First-principles data

When a loss peak (mostly the O-H stretch of hydrogen-bonded OH bonded to Si) in the infrared difference spectrum (after less before, reacting groups only, field normal to the surface, 20 cm-1 line width) of the step O-H* + O-Hf(NEtMe)3* → (O)2Hf(NEtMe)2* + HNEtMe (earlier: Hf(NEtMe)4 binds at O-H and loses NEtMe as HNEtMe) on amorphous SiO2 with 4.1 OH per nm² (1.5 nm² cell) is calculated with r²SCAN+rVV10 (remark: not checked against measurements; one small patch, and a learned potential made the glass; the product may have lower forms), the decrease in IR intensity per cell (single-line equivalent, matched by peak height) is 450 km/mol.